First-principles data

DFT (r2SCAN) gives La2Ir4Ge3Sb [P-4m2] a D(EF) with spin-orbit interaction of 0.36 per eV per atom.

DFT (r2SCAN) predicts that ZrTiSbP [P6_3mc] has a D(EF) with spin-orbit interaction of 0.28 per eV per atom.

DFT (r2SCAN) gives Ni8Pt2Cu [C2/m] a D(EF) with spin-orbit interaction of 1.03 per eV per atom and an E_coh with spin-orbit coupling of 4.63 eV per atom.

DFT (r2SCAN) predicts that ZrNi4Sb [F-43m] has a D(EF) with spin-orbit interaction of 0.20 per eV per atom.

DFT (r2SCAN) gives Zr3Ir2Pd [Cmmm] a D(EF) with spin-orbit interaction of 0.75 per eV per atom.

r²SCAN+rVV10 predicts that La6Sb3AsS2 [C2/m] has a D(EF) with spin-orbit interaction of 0.37 per eV per atom.

DFT (r2SCAN) predicts that PtCuAu2 [P4mm] has a D(EF) with spin-orbit interaction of 0.37 per eV per atom.

r²SCAN+rVV10 predicts that Ba2AuUS5 [Cmc2_1] has a D(EF) with spin-orbit interaction of 0.37 per eV per atom.